Simulation summary

ordered Si<sub>0.5</sub>Sn<sub>0.5</sub> (R3m), under uniaxial strain of -1.5% in the [11-20] direction; MACE-MPA-0 (machine-learned potential); energy relative to the unstrained cell 1.150 meV/atom; uniaxial stress, positive in tension -0.892 GPa